Calculated properties

O4SZn (110) [Pnma] (outermost layer O, subsurface O) was studied in DFT (r2SCAN), where its displacement of surface oxygen atoms away from the middle of the slab equals 0.07 Å.

IrO4Sr (010) [Pbcm] (outermost layer half a plane of O, subsurface Sr) was studied in DFT (r2SCAN), where its displacement of surface oxygen atoms away from the middle of the slab equals -0.17 Å.